{"compound": "trigonal WTiSe3Te", "space_group": "P3m1, No. 156", "system": "-3% (0001) biaxial strain", "method": "rVV10", "remark": "without LO-TO splitting", "highest phonon wavenumber at q = 0 (without LO–TO splitting) [1/cm]": 324}
{"compound": "tetragonal YCo2NiB", "space_group": "P4/mmm, No. 123", "system": "lattice fixed to that of YRh2NiB", "method": "HSE", "remark": "doubtful; without LO-TO splitting", "highest phonon wavenumber at q = 0 (without LO–TO splitting) [1/cm]": 588}
{"compound": "D019 WCo3", "space_group": "P63/mmc", "system": "-3% biaxial strain in the (0001) plane", "method": "HSE", "remark": "doubtful; without LO-TO splitting", "highest phonon wavenumber at q = 0 (without LO–TO splitting) [1/cm]": 371}
{"compound": "orthorhombic CoPtNi", "space_group": "Imm2, No. 44", "method": "r²SCAN", "remark": "without LO-TO splitting", "highest phonon wavenumber at q = 0 (without LO–TO splitting) [1/cm]": 225}